Simulation summary

1. Al5N2P2Bi (I-4m2): PET-OMat-S (machine-learned potential) bulk modulus 85 GPa
2. RbTlSc2S4 (P-6m2): SevenNet-0 (machine-learned potential) bulk modulus 46 GPa
3. fluorite ZrO2: rVV10+U bulk modulus 235 GPa; vs experiment: ZrO2 (cubic, Fm-3m): bulk modulus = 239 GPa (film, nanostructure, nanocrystalline, 5-10 nm grains, stabilizer-free, derived from indentation, nanoindentation)
4. GaSc4C2Sb (P-6m2): PET-OMat-S (machine-learned potential) bulk modulus 89 GPa
5. PdAg (Pmmn): MACE-MPA-0 (machine-learned potential) bulk modulus 116 GPa
6. TiAg2Cl6 (R-3), using the Ag2ZrCl6 cell parameters: rev-vdW-DF2 bulk modulus 14 GPa
7. SnSc3O2 (P6_3/mmc): DFT (PBEsol) bulk modulus 132 GPa
8. ordered Na0.5Li0.5NbTe2 (P-3m1), using the NaLiNb2Se4 cell parameters: DFT (PBEsol) bulk modulus 137 GPa
9. FeCo2InN (P4/mmm): DFT (PBEsol) bulk modulus 201 GPa
10. Ti3Cu4SiGe (P-62c): PET-OMAD-S (machine-learned potential) bulk modulus 144 GPa
11. Al3Pt4MgCa2 (P-4m2): MACE-MPA-0 (machine-learned potential) bulk modulus 85 GPa
12. ZnNi6Mn (P-6m2): MACE-MPA-0 (machine-learned potential) bulk modulus 167 GPa
13. Cs6H2ClF3 (Cm): HSE06 hybrid DFT bulk modulus 14 GPa
14. InCuIrHf (F-43m): optPBE-vdW bulk modulus 155 GPa
15. In4AuPd (P4/mmm): DFT (PBEsol) bulk modulus 82 GPa
16. Rh2Ni3 (I4/mmm): PET-OMat-S (machine-learned potential) bulk modulus 210 GPa
17. ordered Mg0.75Zn0.25Se0.5Te0.5 (Pmm2): DFT (PBEsol) bulk modulus 44 GPa
18. Mn4P3 (C2/m): DFT (PBEsol) bulk modulus 84 GPa
19. Ni5Ru4 (I4/mmm): MACE-MPA-0 (machine-learned potential) bulk modulus 227 GPa
20. Hf2FeCu (P4/mmm): r2SCAN meta-GGA bulk modulus 158 GPa
21. CuScTe2 (R-3m): HSE06 hybrid DFT bulk modulus 58 GPa
22. LaClAt2 (R3m): PET-MAD-S 1.6+D3(BJ) (machine-learned potential) bulk modulus 19 GPa
23. Al4Ni3Ru (P4/mmm): DFT (PBEsol) bulk modulus 185 GPa
24. Ga2SrAs2 (P6_3/mmc), using the SrGa2P2 cell parameters: PET-OMat-S (machine-learned potential) bulk modulus 76 GPa
25. Pd4Ag2Au (Immm): SevenNet-0 (machine-learned potential) bulk modulus 127 GPa
26. Mn2FePtNi2 (P3m1): PET-OMat-S (machine-learned potential) bulk modulus 134 GPa
27. ordered Zr1.5Ti0.5CGa (P3m1), using the Zr3TiC2Sn2 cell parameters: PET-MAD-S 1.6 (machine-learned potential) bulk modulus 89 GPa
28. Mn2Co5Pt (P4mm): PET-OMat-S (machine-learned potential) bulk modulus 163 GPa
29. Mg3Pb3SSe5 (P3m1): PET-OMat-S (machine-learned potential) bulk modulus 53 GPa
30. Hg4S3Te (Pm): DFT (PBEsol) bulk modulus 53 GPa
31. SnCoMnZr (F-43m): DFT (PBEsol) bulk modulus 182 GPa
32. InPd (Cmcm): PET-MAD-S 1.6 (machine-learned potential) bulk modulus 104 GPa